Formula	Space group	Method	Result
C7H7NS4W	#2	r2SCAN+rVV10	field gradient Vzz (N) -4.21 ×10²¹ V/m²; field gradient's asymmetry (N) 0.27; quadrupole coupling size (N) 2.08 MHz; highest NQR line (N) 1.70 MHz; field gradient Vzz (W) 18.3 ×10²¹ V/m²; field gradient's asymmetry (W) 0.57
Ti2Zn2Sn	Cmmm	DFT-r2SCAN	field gradient Vzz (Ti) -3.53 ×10²¹ V/m²; field gradient's asymmetry (Ti) 0.73; quadrupole coupling size (Ti) 21.1 MHz; highest NQR line (Ti) 4.27 MHz; field gradient Vzz (Zn) -3.58 ×10²¹ V/m²; field gradient's asymmetry (Zn) 0.53
Hf-Ni-Pt compound Hf2NiPt5	#55	DFT-r2SCAN	field gradient Vzz (Hf) -3.37 ×10²¹ V/m²; field gradient's asymmetry (Hf) 0.15; quadrupole coupling size (Hf) 275 MHz; highest NQR line (Hf) 58.7 MHz; field gradient Vzz (Ni) -2.22 ×10²¹ V/m²; field gradient's asymmetry (Ni) 0.11
Nb2VRu3	P4/mmm	DFT-r2SCAN	field gradient Vzz (Nb) -0.24 ×10²¹ V/m²; field gradient's asymmetry (Nb) 0.00; quadrupole coupling size (Nb) 1.82 MHz; highest NQR line (Nb) 0.304 MHz; field gradient Vzz (V) 1.06 ×10²¹ V/m²; field gradient's asymmetry (V) 0.00
AgKSiAs2	#67	r2SCAN+rVV10	field gradient Vzz (Si) 0.30 ×10²¹ V/m²; field gradient's asymmetry (Si) 0.36; field gradient Vzz (As) -11.5 ×10²¹ V/m²; field gradient's asymmetry (As) 0.51; quadrupole coupling size (As) 86.4 MHz; highest NQR line (As) 45.1 MHz
CdRbBr2F	#11	r2SCAN+rVV10	field gradient Vzz (F) 6.67 ×10²¹ V/m²; field gradient's asymmetry (F) 0.19
C11H14AuCl4NOS	P-1	r2SCAN+rVV10	field gradient Vzz (N) 2.84 ×10²¹ V/m²; field gradient's asymmetry (N) 0.47; quadrupole coupling size (N) 1.40 MHz; highest NQR line (N) 1.22 MHz; field gradient Vzz (O) -18.5 ×10²¹ V/m²; field gradient's asymmetry (O) 0.88
zirconium niobium silicide (ZrNbSi)	#62	DFT-r2SCAN	field gradient Vzz (Zr) 1.31 ×10²¹ V/m²; field gradient's asymmetry (Zr) 0.17; quadrupole coupling size (Zr) 5.58 MHz; highest NQR line (Zr) 1.66 MHz; field gradient Vzz (Nb) -1.93 ×10²¹ V/m²; field gradient's asymmetry (Nb) 0.84
Cu-Au-Zn compound Cu4AuZn	#191	DFT-r2SCAN	field gradient Vzz (Cu) 1.08 ×10²¹ V/m²; field gradient's asymmetry (Cu) 0.00; quadrupole coupling size (Cu) 5.74 MHz; highest NQR line (Cu) 2.87 MHz; field gradient Vzz (Zn) -4.27 ×10²¹ V/m²; field gradient's asymmetry (Zn) 0.00
ZnCo4O8	C2/m	r2SCAN+U	field gradient Vzz (Zn) 2.56 ×10²¹ V/m²; field gradient's asymmetry (Zn) 0.64; quadrupole coupling size (Zn) 7.56 MHz; highest NQR line (Zn) 2.12 MHz
K2MnCl4F2	C2/m	r2SCAN+U	field gradient Vzz (K) -0.95 ×10²¹ V/m²; field gradient's asymmetry (K) 0.74; quadrupole coupling size (K) 1.38 MHz; highest NQR line (K) 0.749 MHz; field gradient Vzz (Mn) -4.79 ×10²¹ V/m²; field gradient's asymmetry (Mn) 0.01
Ru-Rh-In-Sn compound RuRhInSn	#47	DFT-r2SCAN	field gradient Vzz (In) 3.48 ×10²¹ V/m²; field gradient's asymmetry (In) 0.90; quadrupole coupling size (In) 65.0 MHz; highest NQR line (In) 10.1 MHz; field gradient Vzz (Sn) -5.53 ×10²¹ V/m²; field gradient's asymmetry (Sn) 0.45